Calculated properties

- rhombohedral CaSnF6(01-12)/hexagonal AgAlO2(11-20) stack: r2SCAN+rVV10 separation work 0.74 J/m^2, shortest interatomic distance across the interface 1.92 Å, interface dipole potential step ΔV 1.41 eV
- tetragonal CdSnP2(110)/tetragonal InGaP2(112) [zincblende (110)] stack, fit 3: r2SCAN+rVV10 separation work 1.70 J/m^2, shortest interatomic distance across the interface 2.34 Å, interfacial dipole shift 0.00 eV
- Hf3Mn/amorphous HfO2 stack: r²SCAN (remark: a learned potential made the glass) work function of the separated electrode 3.497 eV, ideal work of separation with unrelaxed surfaces 3.878 J/m^2
- cubic TiRu(111)/hexagonal LaSeF(0001) stack: r2SCAN+rVV10 shortest interatomic distance across the interface 2.59 Å, interface dipole potential step ΔV -0.55 eV